First-principles data

r2SCAN on HSE06 geometries predicts that substitutional Na on the Mg site adjacent to substitutional B on the Mg site in rock-salt magnesium monoxide (charge +1, spin 1/2, about C1 symmetry, nucleus: Mg with 6 O at 2.05 to 2.15 Å, 2.15 Å from the atom with the most spin) has a quadrupole coupling eQVzz/h of ²⁵Mg of 3.33 MHz and a net spin on the atom (in its Voronoi cell) of -0.005 electrons.